{"formula": "single Rh atom on freestanding 1T-ZrS2 monolayer with two S vacancies at nearest sites on opposite faces", "xc": "rev-vdW-DF2 on r2SCAN+rVV10 geometries", "remark": "not checked against measurements; the empty opening is metastable; assumes that the spin changes freely; leaving the opening costs more", "barrier to pass through the sheet from its deepest site [eV]": 1.08}
{"formula": "one Ta atom on free-standing pristine monolayer 1H-MoS2, at 6% biaxial tension", "xc": "HSE06+rVV10 on r2SCAN+rVV10 geometries", "remark": "not checked against measurements; the top is a crossing of two electronic states", "barrier to pass through the sheet from its deepest site [eV]": 2.24}
{"formula": "single Re atom on freestanding pristine monolayer 1T-SnS2", "xc": "rev-vdW-DF2 on r2SCAN+rVV10 geometries", "remark": "not checked against measurements; a lower state that displaces an atom of the sheet isn't counted", "barrier to pass through the sheet from its deepest site [eV]": 2.12}
{"formula": "one O atom on free-standing graphene with a divacancy whose 4 rim atoms each carry one H", "xc": "rev-vdW-DF2 on r2SCAN+rVV10 geometries", "remark": "r2SCAN+rVV10 missed the one such barrier measured; only between two bound sites, not for getting free; a lower state that displaces an atom of the sheet isn't counted; partly strain, at r2SCAN+rVV10's lattice constant", "barrier to pass through the sheet from its deepest site [eV]": 0.92}
{"formula": "one Hf atom on free-standing monolayer 1H-MoTe2 with two Te vacancies, one in each face and as close as they can be", "xc": "RPBE on r2SCAN+rVV10 geometries", "remark": "not checked against measurements; the saddle is unconfirmed; leaving the opening costs more; at its deepest site the atom has taken the place of one Mo, which it pushed off", "barrier to pass through the sheet from its deepest site [eV]": 0.78}
{"formula": "one Y atom on free-standing monolayer 1H-MoS2 with O substituting both S atoms of one column", "xc": "HSE06+rVV10 on r2SCAN+rVV10 geometries", "remark": "not checked against measurements", "barrier to pass through the sheet from its deepest site [eV]": 3.57}
{"formula": "Sn adatom on free-standing 1L 1H-MoTe2 with one V_Mo point defect", "xc": "r2SCAN+rVV10", "remark": "not checked against measurements; leaving the opening costs more", "barrier to pass through the sheet from its deepest site [eV]": 1.93}
{"formula": "single Au atom on freestanding pristine monolayer 1T-ZrS2", "xc": "rev-vdW-DF2 on r2SCAN+rVV10 geometries", "remark": "not checked against measurements", "barrier to pass through the sheet from its deepest site [eV]": 2.03}
{"formula": "single Re atom on suspended single-layer GaS with one V_S in the top face", "xc": "r2SCAN+rVV10", "remark": "not checked against measurements; the top is a crossing of two electronic states; the highest hop lies on one face, not in the crossing; leaving the opening costs more", "barrier to pass through the sheet from its deepest site [eV]": 6.05}
{"formula": "one Bi atom on an unsupported 1H-MoS2 monolayer in which a single Mo is replaced with Re", "xc": "HSE06+rVV10 on r2SCAN+rVV10 geometries", "remark": "not checked against measurements; assumes that the spin changes freely", "barrier to pass through the sheet from its deepest site [eV]": 6.07}